Calculated properties

PBE+U run on Eu₂Cu₉Co₃As₇ (P6̄) finished: net magnetic moment = 0.69 μB per atom
MACE-MPA-0 (machine-learned potential) run on ordered K₀.₅Li₀.₅TaS₃ (Cmmm) finished: bulk modulus = 65 GPa
GGA-PBE run on ordered InGa₀.₅Al₀.₅O₃ (R3), +2.25% strain along the [0001] axis, no transverse cell relaxation finished: mean distance to the nearest neighbour = 1.997 Å, shortest distance from In to its first shell of neighbours = 2.138 Å, longest distance from In to its first shell of neighbours = 2.346 Å
SevenNet-l3i5+D3(BJ) (machine-learned potential) run on Pb₂ScNbO₆ (Amm2) finished: shear modulus (Hill average) = 43.86 GPa, Young's modulus (Hill average) = 115.5 GPa, Poisson's ratio (Hill average) = 0.317, longitudinal speed of sound in a polycrystal = 4.620 km/s, transverse speed of sound in a polycrystal = 2.392 km/s, elastic Debye temperature = 330.4 K
r²SCAN run on BaAl₂HfO₆ (P4/mmm) finished: formation energy = -3.13 eV per atom
SevenNet-l3i5 (machine-learned potential) run on PdNi3Ge2Si2 (Pm) finished: volume = 13.7 Å³ per atom
GGA-PBE run on Er₃Y₇FeIn₃ (P6₃/mmc) finished: volume = 28.1 Å³ per atom
GGA-PBE run on LaYV2O6 (P-3m1), spins alternating (0001) planes finished: net magnetic moment = 0.00 μB per atom
GGA-PBEsol run on Ni (Fm3̄m), (111)-layered antiferromagnetic order finished: density = 9.435 g/cm³, mean distance to the nearest neighbour = 2.443 Å [observed: Ni (Fm-3m): density 8.9 g/cm³ (fibre)]
GGA-PBEsol run on LaZn₂ (P6/mmm) finished: lowest optical phonon at the zone centre (negative if imaginary) = 119.5 cm⁻¹
GGA-PBEsol run on Co2NiPt (I4/mmm) finished: density = 13.20 g/cm³, mean distance to the nearest neighbour = 2.529 Å, lattice constant a = 3.576 Å, lattice constant c = 7.311 Å, mean distance from the Pt site to its 12 nearest neighbours = 2.548 Å
r²SCAN run on MgPb (Pmma), +3% biaxial strain in the (001) plane, other dimensions held finished: mean Fermi velocity = 11.53 10⁵ m/s, mean in-plane stress, positive in tension = 2.488 GPa
CHGNet 0.3.0 (machine-learned potential) run on γ-Si₃N₄ (Fd3̄m), +1% biaxial strain in (001), no Poisson relaxation finished: energy relative to the unstrained cell = 2.056 meV/atom, mean in-plane stress, positive in tension = 3.910 GPa
WC run on NiMn₂SnO₆ (R3), ε_biax = +3% in the (0001) plane finished: largest spin moment on one atom = 3.959 μB
GGA-PBEsol run on CdSn₄S₂Te₃ (I4mm), under 1 GPa pressure finished: volume = 27.0 Å³ per atom
LAK run on Ag₂PtO₂ (R3̄m) finished: theoretical band gap = 0.00 eV